Computed values

GGA-PBEsol predicts that the band of the O-H stretch of OH bonded to Hf (the 2nd highest in wavenumber of 3 such; one mode per cell) at the reacting site before the step Hf-O-H* + TiCl4 → Hf-O-TiCl3* + HCl (earlier: HfCl4 binds at O-H and loses Cl as HCl, then H2O replaces the grafted group's Cl with OH, releasing HCl (three times)) on (101) surface of α-cristobalite SiO$_{2}$ with 4.9 Q³ silanols/nm² (1.6 nm² per periodic cell) has a mean bond distance of the stretching bonds of 0.969 angstrom.

rev-vdW-DF2 gives the band of the symmetric N-H stretch of weakly hydrogen-bonded NH2 bonded to Si (one mode per cell) at the reacting site after the step N-HfCl3* + N2H4 → N-HfCl2(NHNH2)* + HCl (earlier: HfCl4 binds at N-H and loses Cl as HCl) on β-Si3N4(0001) with 6.0 NH2 and 6.0 NH per nm² (1.5 nm² cell) (remark: the product may have lower forms) a mean bond distance of the stretching bonds of 1.020 angstrom.